compound; symmetry; theory; result
rhombohedral Ag6TcCl12; R-3; r²SCAN+rVV10; "Tc–Cl nearest-neighbor distance 2.35 Å; Ag–Cl nearest-neighbor distance 2.50 Å"
orthorhombic PbErCuSe3; Pnma; r²SCAN; "Cu–Se nearest-neighbor distance 2.42 Å; Er–Se nearest-neighbor distance 2.81 Å; Pb–Se nearest-neighbor distance 3.14 Å"